Crystal; System; Theory; Mean Ge charge state from Bader partitioning, positive for electron loss [e]; Mean Zr charge state from Bader partitioning, positive for electron loss [e]; Mean Sn charge state from Bader partitioning, positive for electron loss [e]; Mean O charge state from Bader partitioning, positive for electron loss [e]
antipolar orthorhombic (Pbca) ZrO₂ co-doped with 6.25 cat.% Ge and 6.25 cat.% Sn; 0 GPa, Zr₂₈Ge₂Sn₂O₆₄ quasirandom supercell, single configuration; r2SCAN+rVV10; 2.48; 2.69; 2.59; -1.34